crystal & space group & theory & result \\
\hline
Y₂OBr₃ & C2/m, #12 & r2SCAN+rVV10 & mean Y Bader volume 15.1 Å3; mean O Bader volume 14.1 Å3; mean Br Bader volume 34.7 Å3 \\
Zn₂AgF₅ & Cmcm, #63 & DFT-r2SCAN & stiffness matrix element C11 158 GPa; stiffness matrix element C12 66.7 GPa; stiffness matrix element C13 81.0 GPa; stiffness matrix element C22 72.5 GPa; stiffness matrix element C23 49.3 GPa; stiffness matrix element C33 126 GPa \\
C31H41ClCuN5O & P1 & r2SCAN+rVV10 shifted to the HSE06 gap & energy at which direct absorption first reaches 1 per micrometre 3.10 eV; theoretical excess of the optical onset over the energy gap 0.02 eV; energy at which direct absorption first reaches 10 per micrometre 3.11 eV; absorption coefficient at 589 nm from direct transitions 0.00 per μm; ideal solar cell efficiency for a 0.5 μm thick absorber with direct absorption only 2.6 % \\
Sc6Co5Pt & Cmmm & DFT-r2SCAN & formation energy -0.49 eV/atom \\